Calculated properties

TiMoCo6 [Pmm2] by PET-OMat-S (machine-learned potential) -> volume per atom 11.6 A^3/atom
ordered Ba0.5Sr0.5LaCuS3 [#38] by GGA-PBEsol -> volume per atom 23.5 A^3/atom
ordered In0.8Al0.1Ga0.1P0.6Sb0.4 [#5] by PET-MAD-S 1.6 (machine-learned potential) -> volume per atom 28.0 A^3/atom
ordered K0.5Na0.5Sr0.5Ca0.5Br3 [#146] by PET-OMAD-S (machine-learned potential) -> volume per atom 34.0 A^3/atom